The (100) face of orthorhombic ruthenium diboride (4.3 Å thin film) was studied in GGA-PBEsol, where its surface energy per unit area equals 3.10 J/m2. The (11-20) face of trigonal TiSiC2 [P3m1, no. 156] (9.7 Å thin film) was studied in LDA (remark: doubtful: it includes the strain energy of another functional's geometry), where its surface energy per unit area equals 2.20 J/m2. Within GGA-PBE, a sheet of In4TeSe2S [Cm] (1 layer) (remark: doubtful) is found to have an ionization energy of 5.38 eV. A Pd-on-Li substitution (Pd(Li)) in tetragonal LiVO2 [P4/mmm, no. 123] (1 out of 8) was studied in rev-vdW-DF2, where its electronic density of states near the Fermi level (within about 0.4 eV) equals 0.575 states/eV per atom, its net μ_spin per cell equals 0.003 μB and its highest spin moment of any atom equals 1.455 μB.